First-principles data

SmAgF4 (space group P-6, no. 174) by r2SCAN => energy to give off F2 4.22 eV per molecule, mass that the first step gives off as F2 1.7 %
CaAgF5 (space group P-1) by r2SCAN (remark: the crystal is unstable) => energy to give off F2 0.55 eV per molecule